Computed values

Zn₁₁CdS₂Se₁₀ in No. 146, far pair / r2SCAN (remark: doubtful: the reference from which the result counts may be unsound) / interaction energy of the pair (negative for attraction): 0.050 eV
Mn6Cu5AuGa6 in C2/m, close pair / HSEsol (remark: doubtful: it includes the strain energy of another functional's geometry) / interaction energy of the pair (negative for attraction): -0.054 eV
Ta₂PTe₇I₂ in No. 1, far pair / MS2 (remark: doubtful: it includes the strain energy of another functional's geometry) / interaction energy of the pair (negative for attraction): -0.466 eV
Tl5HgNb2S8 in I-4m2, far pair / PET-OMat-S (machine-learned potential) / interaction energy of the pair (negative for attraction): 0.158 eV
LiSn₇Se₈ in No. 139, far pair / LDA (remark: doubtful: it includes the strain energy of another functional's geometry) / interaction energy of the pair (negative for attraction): 0.184 eV
Hf₁₀MoGe₅ in No. 12, close pair / OFR2 (remark: doubtful: it includes the strain energy of another functional's geometry) / interaction energy of the pair (negative for attraction): -0.531 eV
Zn₂₅Cd₂ in No. 12, close pair / CHGNet 0.3.0 (machine-learned potential) / interaction energy of the pair (negative for attraction): 0.004 eV
Ta4GeS7 in R3m, far pair / HSE06 (remark: doubtful: it includes the strain energy of another functional's geometry) / interaction energy of the pair (negative for attraction): -0.660 eV